Computed values

Compound & Symmetry & System & Functional & Remark & Result \\
\hline
AgAsO2F2 & Cmmm & Ge on As's site & a hydrogen-like model (on r2SCAN's band mass) & a hydrogen-like estimate & E_A − E_V 0.16 eV; depth of the deepest CTL from the closest band edge 0.16 eV \\
BaSiH4 & Pnma & (100) surface & r²SCAN & - & specific surface energy 0.12 J/m² \\
TlIn₁₈Sb₅S₃₆ & Pm & - & HSEsol & - & bandgap calculated with spin–orbit coupling (SOC) 1.15 eV; density 4.89 g/cm^3; formation energy with respect to competing phases 50 meV/atom \\
Hf3TaFe4Sn4 & P-43m & - & r²SCAN & - & magnetization M 0.58 Bohr magnetons per atom \\
Hf2Ta2TlTe2 & I4/mmm & - & a learned potential, on a structure that the potential relaxed and DFT didn't & - & volume after relaxation with a machine-learning interatomic potential instead of DFT 25.84 A^3/atom; energy of formation ΔE_f from a machine-learned interatomic potential at the geometry optimized with that potential rather than DFT -0.381 eV per atom; MLIP energy above competing phases (MLIP-relaxed structure, no DFT relaxation) 119 meV/atom \\
BeSi₄O₉ & Ccc2 & - & PBE0 & - & magnetization M 0.00 Bohr magnetons per atom \\
Na₂BeSiSe₄ & I4̄ & - & r²SCAN & - & cell volume per atom 23.5 A^3/atom \\
Ta₄Nb₄NiBeSi₂ & P4/nbm & - & r²SCAN & - & bulk modulus 210 GPa \\
La₂CuAl₃ & P6/mmm & - & r²SCAN & - & density 4.89 g/cm^3; formation energy with respect to competing phases 62 meV/atom; cohesion energy 4.17 eV per atom; total DOS at the Fermi energy 0.73 per eV per atom \\
Y₅GaTe₄ & I4/m & - & r2SCAN+rVV10 & - & formation energy from the elements -1.46 eV per atom \\
GdCu₈Cd₃Ge₄AsTe₄Se₁₁ & Pm & - & r2SCAN+rVV10 & the magnetic order is undecided & largest local moment 7.00 μ_B; μ_0M_s 0.11 T; energy gain of the FM state over the most stable alternative spin configuration 1 meV per magnetic atom \\
NaGe₁₀MoTe₈Se₄ & P3m1 & - & r2SCAN+rVV10 & - & elastic shear modulus 26 GPa; Young modulus 63 GPa \\
D022 vanadium trialuminide & - & - & r²SCAN & - & weighted surface energy of the Wulff shape 1.80 J/m²; particle flatness (Wulff model) 1; elongation of the crystal's equilibrium form 1.08; degree of sphericity of the equilibrium crystal habit 0.91; formation energy of a 5 nm nanoparticle -0.123 eV per atom \\
Hg₃Bi₂Sb₂ & R3m & - & r2SCAN+D4 & - & elastic shear modulus 12 GPa; Young modulus 31 GPa \\
Ca3MgSnTe5 & P3m1 & - & r2SCAN+rVV10 & - & elastic shear modulus 25 GPa; Young modulus 64 GPa \\
ordered Ba₀.₂₅Ca₀.₇₅O₂ & P2/c & - & the study of doping limits (r2SCAN, against HSE06's band edges) & - & p-type Fermi-level pinning energy above the valence-band maximum -0.48 eV; n-type dopability limit below the conduction-band minimum (CBM) 2.36 eV \\
ScZrCu₂As₃ & P6₃mc & - & r²SCAN & - & elastic shear modulus 46 GPa; Young modulus 121 GPa \\
Cs₃Ti₅O₁₁ & P2₁/m & - & r2SCAN, for its lowest face & - & surface energy γ 0.09 J/m²; workfunction ϕ 1.73 eV \\
Ag3SiTe3 & P-3 & - & HSE06 & - & theoretical direct gap E_g^dir 1.31 eV \\
BaLa2NiO5 & P-421m & element: O & r²SCAN & - & mean screening shift of the O 1s core level 1.10 eV \\
RbTiO₃ (021̄) surface & P1̄ & - & r²SCAN & - & specific surface energy 0.39 J/m² \\
Ti₂InSnC & P3m1 & - & r²SCAN & - & formation energy from the elements -0.48 eV per atom \\
CsPt₂In₃ & P4/nmm & - & r2SCAN+rVV10 & - & surface energy for the energetically favored orientation and termination 0.16 J/m²; electron work function for the energetically most favorable surface orientation and termination 1.65 eV \\
Ti₅AlSn₃ & P6₃/mcm & - & r²SCAN & - & largest local moment 0.61 μ_B; μ_0M_s 0.00 T; magnitude of the spin polarisation of the Fermi-level density of states 0.00 %; energy gain of the FM state over the most stable alternative spin configuration -4 meV per magnetic atom \\